Calculated properties

β-phase Si3N4(0001) with surface group densities of 6.0 nm⁻² (NH2) and 6.0 nm⁻² (NH), reaction N-H* + MgCp2 → N-Mg(C5H5)* + CpH (first ligand exchange), surface cell area 1.50 nm²; r²SCAN+rVV10; d(Mg-N) of the new bond, product: 2.01 Å